| compound | space group | system | functional | remark | ΔH_f [eV per atom] |
|---|---|---|---|---|---|
| WPt3 | P4/mmm | - | PBEsol | - | -0.25 |
| Pb3Cd2S2Te3 | Cm | - | PBEsol | - | -0.37 |
| MgZnIn4Se8 | R3m | - | r2SCAN | - | -0.78 |
| TiCo2NiSi5 | P3m1 | - | HSE06 | doubtful: it includes the strain energy of another functional's geometry | -0.41 |
| Al4As3Sb | P-4m2 | - | MS1 | - | -0.49 |
| Fe3CoSi4 | R3 | - | optB88-vdW | doubtful: it includes the strain energy of another functional's geometry | -0.42 |
| Y5Zr3N8 | R-3m | - | HSE06 | - | -1.86 |
| Sr2BaBN3 | P4/mmm | - | PBEsol | - | -0.93 |
| BaMoPO6 | P-31c | - | r2SCAN | - | -2.47 |
| RhCu3Al4 | P4/mmm | - | r2SCAN | - | -0.45 |
| HfPd3Te2Se6 | P1 | - | PET-OMAD-S (machine-learned potential) | - | -0.49 |
| Ti2CuAl4 | R-3m | - | LDA | doubtful: it includes the strain energy of another functional's geometry | -0.10 |
| Sr3Ge2O7 | I4/mmm | - | MACE-MPA-0 (machine-learned potential) | - | -2.48 |
| Pd8SbP2 | C2/m | - | PET-OMat-S (machine-learned potential) | - | -0.48 |
| Cs2Ru4As3P | Amm2 | - | HSE06 | - | -0.57 |
| AgCuIn2Se2Te2 | C2 | - | PBEsol | - | -0.28 |
| La2BiO2 | I4/mmm | - | r2SCAN | - | -2.98 |
| Rh3Pt5 | I-4m2 | - | BEEF-vdW | - | -0.01 |
| InGa2NAs2 | Imm2 | - | MACE-MPA-0 (machine-learned potential) | - | -0.13 |
| CoNi5Al2 | I4/mmm | - | PET-OMat-S (machine-learned potential) | - | -0.38 |
| Cd4Ga6O12S | I-43m | - | PBEsol | - | -1.62 |
| MgCdRh8Zn4Sn2 | I4/mmm | - | HSE06 | - | -0.65 |
| Hf5Zn4Al | P4/mmm | - | OFR2 | - | -0.23 |
| HfRh3B | Pm-3m | - | r2SCAN | - | -0.82 |
| BaBi2Sc2O7 | R32 | - | LAK | doubtful: it includes the strain energy of another functional's geometry | -2.55 |
| Ba3MoN3 | Cmcm | - | WC | doubtful: it includes the strain energy of another functional's geometry | -1.02 |
| HfZr3Pb2As2 | P3m1 | - | SevenNet-0 (machine-learned potential) | - | -0.68 |
| BaCdO2 | P4/nmm | - | r2SCAN | - | -2.00 |
| KTiSe2 | C2/c | - | LAK | doubtful: it includes the strain energy of another functional's geometry | -1.38 |
| MgHg2Zn2Te5 | R3m | R3m ordered phase, 29% dissimilar pairs | r2SCAN | - | -0.49 |
| Nb2SSeTe2 | P3m1 | P3m1 ordered phase, 10% dissimilar pairs | PET-OMAD-S (machine-learned potential) | doubtful: it includes the strain energy of another functional's geometry | -0.71 |
| FeTeSe | P2/m | - | PET-OMat-S (machine-learned potential) | - | -0.22 |